DFT results

bare W(110) facet, reaction F* + BF2* → BF3 (ligand's removal by a reducing agent's fragment; following BF3 → BF2* + F*; the grafted B is bonded to two W of the surface), 1.13 nm² cell by transition-state theory on RPBE//r²SCAN+rVV10 (remark: not checked against measurements; the products lie above the transition state) → common logarithm of the reaction rate constant over the barrier (s⁻¹) at T = 100 °C 10.3, common logarithm of the reaction rate constant over the barrier (s⁻¹) at T = 200 °C 10.7, common logarithm of the reaction rate constant over the barrier (s⁻¹) at T = 300 °C 11.1, common logarithm of the reaction rate constant over the barrier (s⁻¹) at T = 400 °C 11.3
CH2CH2OH* dissociation to CH2CHOH* + H* at the (110) surface of molybdenum by RPBE//rev-vdW-DF2 (remark: not checked against measurements) → ΔE of reaction with adsorbates at infinite separation -0.42 eV